{"compound": "Ba2Si2Te5", "space_group": "Pna21", "method": "r2SCAN+rVV10", "formation energy per atom [eV atom⁻¹]": -1.05}
{"compound": "Sr3La3Sn4 intermetallic", "space_group": "No. 38", "method": "r²SCAN", "formation energy per atom [eV atom⁻¹]": -0.79}
{"compound": "Sc4Ru2PtIn intermetallic", "space_group": "No. 166", "method": "r²SCAN", "formation energy per atom [eV atom⁻¹]": -0.77}
{"compound": "sodium osmium chloride (NaOsCl6)", "space_group": "No. 84", "method": "r2SCAN+rVV10", "formation energy per atom [eV atom⁻¹]": -1.06}
{"compound": "potassium lanthanum uranium sulfide (K2La2US6)", "space_group": "No. 12", "method": "r2SCAN+rVV10", "formation energy per atom [eV atom⁻¹]": -2.06}
{"compound": "Pu(BF4)3", "space_group": "P63/m", "method": "r2SCAN+U", "formation energy per atom [eV atom⁻¹]": -3.36}
{"compound": "potassium nickel uranium selenide (K2Ni2USe4)", "space_group": "No. 2", "method": "r²SCAN", "formation energy per atom [eV atom⁻¹]": -1.13}
{"compound": "Ba2NiPt4Sn3 intermetallic", "space_group": "No. 115", "method": "r²SCAN", "formation energy per atom [eV atom⁻¹]": -0.68}
{"compound": "YScAg", "space_group": "I4mm", "method": "r²SCAN", "formation energy per atom [eV atom⁻¹]": -0.16}
{"compound": "YbCN3H3", "space_group": "No. 176", "method": "r²SCAN", "formation energy per atom [eV atom⁻¹]": -0.58}
{"compound": "Tl2TcI4Br2", "space_group": "No. 12", "method": "r2SCAN+rVV10", "formation energy per atom [eV atom⁻¹]": -0.58}
{"compound": "calcium manganese oxide (CaMn4O8)", "space_group": "No. 2", "method": "r2SCAN+U", "formation energy per atom [eV atom⁻¹]": -2.16}
{"compound": "Mg3HfCo8 intermetallic", "space_group": "No. 160", "method": "r²SCAN", "formation energy per atom [eV atom⁻¹]": -0.07}
{"compound": "K3TiOF5", "space_group": "No. 8", "method": "r²SCAN", "formation energy per atom [eV atom⁻¹]": -3.27}
{"compound": "Sr3GeSe4", "space_group": "No. 25", "method": "r2SCAN+rVV10", "formation energy per atom [eV atom⁻¹]": -1.79}
{"compound": "Mg6Cu2Ag intermetallic", "space_group": "No. 71", "method": "r²SCAN", "formation energy per atom [eV atom⁻¹]": -0.09}